r²SCAN gives Sc2O3 (C2/m) an average Sc-site bond length (first coordination sphere) of 2.103 Å.

r2SCAN+D3(BJ) predicts that Sc2SSeTe (P2_1/m, #11) has an average Sc-site bond length (first coordination sphere) of 2.688 Å.

r²SCAN gives the scandium titanium oxide Sc4TiO8 (C2/m, #12) an average Sc-site bond length (first coordination sphere) of 2.090 Å.